According to rev-vdW-DF2, Ta(CH₃CH(CH₂)CH₃)Br₄* on Al-terminated Al₃Ta(110) has a shortest Ta_ads–Ta_surf distance of 3.08 Å, a shortest adsorbate-to-substrate Ta–Al bond distance of 3.15 Å, a shortest adsorbate-to-substrate Br–Al bond distance of 2.48 Å, a largest Ta-Br bond length inside the adsorbate of 2.69 Å, a tantalum–carbon bond length in the adsorbate of 2.33 Å and a length of the longest C-C bond within the adsorbed species of 1.54 Å.